Calculated properties

| crystal | system | method | remark | result |
|---|---|---|---|---|
| a-In-Ga-O (cation ratio In:Ga = 1:5) | O vacancy holding one H (charge 0; as H on metal; the missing O was bonded to 1 In and 3 Ga; nearest metals Ga at 1.9 Å, Ga at 2.1 Å, In at 2.3 Å, Ga at 2.3 Å and In at 3.5 Å) | LAK on r²SCAN geometries | not checked against measurements; a learned potential made the glass; it may ionize in a larger cell; this form is never the stable one in HSE06 | standard deviation of the whole ESR pattern from In, Ga and H hyperfine splittings 135.6 mT; standard deviation of the whole ESR pattern from In, Ga and H hyperfine splittings (without the nucleus that adds most) 10.6 mT; participation ratio of the spin (as a share of a cell of about 180 atoms) 0.026 |
| monoclinic (P21/c) ZrO2 with Zn on 6.25% of the cation sites and compensating vacancies on 3.12% of the O sites | stress-free, one quasi-random Zr30Zn2O62 cell | r²SCAN+rVV10 | - | monoclinic angle 99.3 degrees; volume per cation site 34.98 Å³ |
| amorphous Al₂O₃ with 7.2 OH per 100 Å² of surface | reaction OH* + MeSO3H → O3SMe* + H2O (MeSO3H = methanesulfonic acid), 1.11 nm² cell, gas at 10 Pa | transition-state theory on HSE06-D3(BJ)//r²SCAN+rVV10 | r2SCAN+rVV10 missed its lab check on sticking probabilities; an upper limit; no saddle was found; one patch of a glass that a learned potential made; the slab has a lower form; with estimated vibrations | log10 of the net rate per site in s⁻¹, ignoring competing reactions (150 °C) 4.4; log10 of the net rate per site in s⁻¹, ignoring competing reactions (250 °C) 4.4; log10 of the net rate per site in s⁻¹, ignoring competing reactions (350 °C) 4.3; log10 of the net rate per site in s⁻¹, ignoring competing reactions (450 °C) 4.3 |
| the reaction CH2C(CH)CH2* + O* → CH2C(C)CH2* + OH* on Ru(0001) | - | harmonic transition-state theory on r²SCAN+rVV10//rev-vdW-DF2 | the same calculation in rev-vdW-DF2 missed its lab check on barriers | log10 of the forward rate constant in s⁻¹ (200 °C, per site at unit coverages) -2.5; log10 of the forward rate constant in s⁻¹ (300 °C, per site at unit coverages) 0.2; log10 of the forward rate constant in s⁻¹ (400 °C, per site at unit coverages) 2.2; log10 of the backward rate constant in s⁻¹ (300 °C, per site at unit coverages) 3.7 |
| the gas-phase addition MoOF4 + SiH4 → Mo(SiH3)(OH)F4 | - | PBE0-D3(BJ)//ωB97X-D3(BJ) | not checked against measurements; a species has a lower, rearranged form | reaction enthalpy at 298 K 98.6 kJ/mol |
| hydrogenated amorphous SiC with 42 atomic percent hydrogen (simulated as Si₄₀C₄₄H₆₀) | reaction Si-C + H2 → Si-H + H-C of one molecule with one Si-C bond, at one 1.94 Å bond picked for a low transition state, with the attacked Si bonded to 3 C and 1 Si, and the leaving C to 1 H and 3 Si at angles of 105°, 111° and 112° to the bond | PBE0-D3(BJ) on r²SCAN+rVV10 geometries | not checked against measurements; the glass is a bond-switching model | energy of the molecule beside the bond before it reacts (relative to the free gas and the empty glass) 0.59 eV |
| melt-quenched amorphous InGaZnO₄ (quench rate 3 K/ps) | 24 Ga atoms, defect-free, quenched sample 2 | HSE06 on r²SCAN geometries | such values missed their lab check; a learned potential made the glass | mean size of the quadrupole coupling C_Q of ⁷¹Ga (over all) 18.2 MHz; mean size of the quadrupole coupling C_Q of ⁷¹Ga (over the 21 bonded to 4 O) 17.8 MHz; mean size of the quadrupole coupling C_Q of ⁷¹Ga (over the 3 bonded to 5 O) 20.8 MHz |
| α-quartz germanium dioxide | F interstitial (Fᵢ) | HSE | a lower state may be missing; the host's gap may be too narrow; this method missed its lab check | transition level above valence band (+1/0) 1.93 eV; transition level below conduction band (+1/0) 3.92 eV; transition level above valence band (0/-1) 2.18 eV; transition level below conduction band (0/-1) 3.66 eV |